DFT results

Within PBEsol, a Sr_{Eu} center in potassium europium palladium oxide KEuPdO₃ (C2/m) (1 in 6) is found to have a substitutional energy of 1.30 eV.

Br substituting for Se (site 7 of 7) in Pt3ZrTeSe7 (P3m1) (1 in 21) was studied in HSE06+D3(BJ), where its substitutional energy equals 0.96 eV.

Within PBEsol, an Ag_{Pt} center in Li-La-Pt-Sn compound LiLaPtSn (F4̄3m) (1 in 8) is found to have a substitutional energy of 1.67 eV.

A Ge_{Al} center (8-fold site) in Ca-Ag-Al compound Ca₃Ag₂Al₉ (C2/m) (1 in 18) was studied in r2SCAN, where its substitutional energy equals 0.26 eV.

A S_{At} center in Ca₂SbAt (R3̄m) (1 in 7) was studied in PBEsol, where its substitutional energy equals 0.07 eV.

A Sn_{Bi} center in La-Cu-Bi compound La₅Cu₂Bi (I4/mcm) (1 in 4) was studied in r2SCAN, where its substitutional energy equals 0.37 eV.

A Na_{Ba} center (20-fold site) in orthorhombic barium orthosilicate (1 in 8) was studied in PBEsol, where its substitutional energy equals 4.75 eV.

Within rev-vdW-DF2, Si substituting for Ga in Sr5Ga2Bi (Fmmm) (1 in 8) (remark: doubtful: it includes the strain energy of another functional's geometry) is found to have a substitutional energy of -0.25 eV.

A Ge_{P} center in AgCuPS₄ (I4̄) (1 in 5) was studied in LDA (remark: doubtful: it includes the strain energy of another functional's geometry), where its substitutional energy equals 0.77 eV.

Within PET-MAD-S 1.6 (machine-learned potential), a Ge_{Si} center (4-fold site) in yttrium nickel aluminum silicide Y₂Ni₄AlSi₃ (C222) (1 in 9) is found to have a substitutional energy of 0.31 eV.

Within PBEsol, a K_{Sr} center (16-fold site) in Sr-Ag compound Sr₃Ag₁₁ (C2/m) (1 in 6) (remark: doubtful) is found to have a substitutional energy of 1.53 eV.

Within SCAN+rVV10, Ge substituting for C (site 3 of 3) in 6H-SiC (P63mc) (1 in 24) (remark: doubtful: it includes the strain energy of another functional's geometry) is found to have a substitutional energy of 5.14 eV.

Within r2SCAN, a Na_{Rb} center in RbH₂SeI (Pmma) (1 in 8) is found to have a substitutional energy of 0.72 eV.

A Mn_{Mo} center in Chevrel-phase Mo₃Te₄ (1 in 12) was studied in vdW-DF2 (remark: doubtful: it includes the strain energy of another functional's geometry), where its substitutional energy equals 0.23 eV.

A Sn_{Sb} center (4-fold site) in Sr₂Pd₄PSb₃ (P4̄m2) (1 in 12) was studied in PET-OMat-S (machine-learned potential), where its substitutional energy equals 0.15 eV.

Fe substituting for Si in orthorhombic ZnSiN2 (Pna21) (1 in 8) was studied in r2SCAN+rVV10, where its substitutional energy equals 4.90 eV.